Computed values

r2SCAN meta-GGA run on MgNi2O5 in Cmcm, No. 63 (remark: the magnetic order is undecided) finished: largest atomic magnetic moment = 1.16 μB, saturation magnetisation μ_0M_s = 0.00 T, absolute spin polarisation at the Fermi level = 0.00 %, FM stabilisation energy against the most favourable competing order = -1 meV per magnetic atom
r2SCAN meta-GGA run on AlB2Co5Zr2 in P4/mbm, No. 127, (110) surface plane finished: surface energy per unit area = 2.68 J/m²
r2SCAN, against HSE06's band edges run on AgAl6GaIn8O24 in P-6m2, No. 187, vacancy on the oxygen sublattice (V_O) finished: deepest defect level measured from the nearest band edge = 0.80 eV
r2SCAN meta-GGA run on Ge4Mn5O18 in C2/m, No. 12 (remark: the magnetic order is undecided) finished: net magnetization = 0.11 μB per atom
r2SCAN meta-GGA run on PSSc2 in R-3m, No. 166 finished: net magnetization = 0.00 μB per atom
HSE06 hybrid DFT run on Cu2ZnSnO4 in P2/c finished: calculated lowest direct bandgap = 1.95 eV, calculated band gap with SOC = 1.77 eV, mass density = 6.22 g/cc, signed distance to the hull of all other phases (positive above) = 20 meV atom⁻¹
r2SCAN meta-GGA run on SnTaW in P4/nmm, No. 129 finished: net magnetization = 0.00 μB per atom
r2SCAN meta-GGA run on Mo2O11V2 in P21/m, No. 11 finished: mass density = 3.88 g/cc, cohesive energy = 5.69 eV atom⁻¹